Q: What does PBE give for a (001)-oriented slab of Au (roughly 12 Å in thickness, outermost Au sites occupied by In)?
A: The workfunction is 4.3 eV.